Simulation summary

At the DFT (PBEsol) level, PdPt [I41/amd, no. 141] shows a mean atomic volume of 14.7 Å3/atom.
At the PET-MAD-S 1.6+D3(BJ) (machine-learned potential) level, CsF5K4 [C2/m, no. 12] shows a mean atomic volume of 20.0 Å3/atom.
According to HISS, MnRhCoSi [F-43m] has a mean atomic volume of 12.5 Å3/atom.
According to SevenNet-l3i5 (machine-learned potential), double perovskite strontium aluminum tantalate has a mean atomic volume of 12.2 Å3/atom.
At the GAM level, MoRuNi2 [C2/m] shows a mean atomic volume of 12.7 Å3/atom.
According to DFT-LDA, SiZn4 [I-42m, no. 121] has a mean atomic volume of 16.0 Å3/atom.
According to DFT (PBEsol), Ge5SSe3Te [R3m, no. 160] has a mean atomic volume of 22.2 Å3/atom.
According to r2SCAN meta-GGA, BaBrLuO6 [P312, no. 149] (pressure: 9 GPa) has a mean atomic volume of 14.2 Å3/atom.
According to DFT (PBEsol), Cd3MgSeTe3 [Pm, no. 6] has a mean atomic volume of 32.3 Å3/atom.
According to DFT-LDA, Sc6Bi2PS3 [C2/m] has a mean atomic volume of 19.6 Å3/atom.
At the r2SCAN+D3(BJ) level, stannane [C2/c, no. 15] (pressure: 2 GPa) shows a mean atomic volume of 12.0 Å3/atom.
At the r2SCAN+D4 level, K4Sb2Zn [R-3m, no. 166] ((10-10) plane strained biaxially by +2%) shows a mean atomic volume of 43.5 Å3/atom.